Relaxed structures from a DFT study of a free-standing 0.96 nm diameter [100] nanowire of Mo3Si (Pm-3n); 24 atoms per repeat

They can include metastable forms, forms that only their symmetry keeps from distorting, and reference structures, such as a clean host or a free molecule. Many lattices were held, and may come from another functional.

A wire (18 Mo and 6 Si atoms), relaxed in PBEsol:
24
Lattice="4.8891 0 0 0 20.8 0 0 -10.4 18.0133" pbc="T F F"
Mo 0 6.421 5.493
Si 2.445 6.344 6.391
Si 2.445 1.691 6.731
Mo 1.237 4.018 6.712
Mo 3.652 4.018 6.712
Mo 1.192 8.588 6.667
Mo 3.698 8.588 6.667
Mo 0 1.711 7.812
Mo 0 6.369 7.797
Mo 2.445 0.53 9.007
Mo 2.445 2.836 9.007
Si 0 4.028 9.007
Mo 2.445 5.339 9.007
Mo 2.445 7.773 9.007
Si 0 8.798 9.007
Mo 0 1.711 10.201
Mo 0 6.369 10.216
Si 2.445 1.691 11.282
Mo 1.237 4.018 11.301
Mo 3.652 4.018 11.301
Mo 1.192 8.588 11.346
Mo 3.698 8.588 11.346
Si 2.445 6.344 11.622
Mo 0 6.421 12.52

A wire (18 Mo and 6 Si atoms), relaxed in r2SCAN:
24
Lattice="4.8891 0 0 0 20.8 0 0 -10.4 18.0133" pbc="T F F"
Mo 0 6.456 5.463
Si 2.445 6.35 6.38
Mo 1.187 8.612 6.644
Mo 3.702 8.612 6.644
Si 2.445 1.659 6.724
Mo 1.239 4.003 6.698
Mo 3.65 4.003 6.698
Mo 0 1.683 7.806
Mo 0 6.378 7.783
Mo 2.445 0.499 9.007
Mo 2.445 2.82 9.007
Si 0 4.022 9.007
Mo 2.445 5.344 9.007
Mo 2.445 7.788 9.007
Si 0 8.815 9.007
Mo 0 1.683 10.207
Mo 0 6.378 10.23
Si 2.445 1.659 11.289
Mo 1.239 4.003 11.315
Mo 3.65 4.003 11.315
Mo 1.187 8.612 11.37
Mo 3.702 8.612 11.37
Si 2.445 6.35 11.633
Mo 0 6.456 12.55

A wire (18 Mo and 6 Si atoms, net moment 2.9 μB), relaxed in r2SCAN:
24
Lattice="4.8891 0 0 0 20.8 0 0 -10.4 18.0133" pbc="T F F"
Mo 0 6.408 5.461
Si 2.445 6.365 6.406
Si 2.445 1.668 6.72
Mo 1.236 4.009 6.694
Mo 3.653 4.009 6.694
Mo 1.175 8.616 6.651
Mo 3.714 8.616 6.651
Mo 0 1.682 7.806
Mo 0 6.374 7.783
Mo 2.445 0.504 9.007
Mo 2.445 2.822 9.007
Si 0 4.024 9.007
Mo 2.445 5.347 9.007
Mo 2.445 7.797 9.007
Si 0 8.814 9.007
Mo 0 1.682 10.207
Mo 0 6.374 10.23
Si 2.445 1.667 11.293
Mo 1.236 4.009 11.319
Mo 3.653 4.009 11.319
Mo 1.175 8.616 11.362
Mo 3.714 8.616 11.362
Si 2.445 6.365 11.607
Mo 0 6.408 12.552
